tetragonal yttrium tantalate (space group #115); DFT (PBEsol); hole mass (harmonic mean over directions) 1.349 m_e
orthorhombic ordered CdS0.8Se0.2 (space group #44); DFT (PBEsol); hole mass (harmonic mean over directions) 0.267 m_e